Calculated properties

We ran rev-vdW-DF2//r2SCAN+rVV10 on the etch step (*O)Si(CH3)3 + HI(g) → (*O)SiI(CH3)2 + CH4(g) (HI replacing CH3) on α-cristobalite SiO2(101) with 2.4 OSiMe3 and 2.4 OH per nm² (1.63 nm² cell) (remark: r2SCAN+rVV10 missed its lab check on barriers) and found that its ΔE‡ relative to the adsorbed state is 1.32 eV, its saddle-point energy relative to the separated reactants is 1.16 eV, its transition-state energy relative to the adsorbed products is 2.31 eV and its max_(i<j) (E_j − E_i) along the reaction path, including desorption is 1.32 eV.

When the reaction GeH3SiH3(g) → GeH3* + SiH3* (dissociative adsorption; the two halves go to opposite ends of two neighbouring dimers) at whichever two nearby dimer atoms give the lowest path (bare Si and bare Si) on clean Si(001)-(2×1) (2.36 nm² slab cell) is calculated with r2SCAN+rVV10 (remark: this method missed its lab check on barriers; other bonds change too), the transition-state energy relative to the adsorbed state is 0.47 eV, the ΔE_TS with reactants at infinite separation as reference is -0.25 eV, the reverse activation energy is 3.21 eV and the overall activation energy, largest rise from any state to a later one is 0.47 eV.